Task: estimate the r²SCAN result for Fe₂RhPt₅ (Pbam).
Answer: Js 0.97 T and spin polarization at the Fermi level 3 %

Task: estimate the r²SCAN result for Fe₂Pd₃ (I4/mmm).
Answer: Js 1.22 T and spin polarization at the Fermi level -61 %

Q: What does r²SCAN give for Fe₅Co₄Ge (C2/m)?
A: The Js is 2.08 T and the spin polarization at the Fermi level is 4 %.

Task: estimate the r²SCAN result for MnNi₁₂Sn₃ (P4/mmm).
Answer: Js 0.41 T and spin polarization at the Fermi level -50 %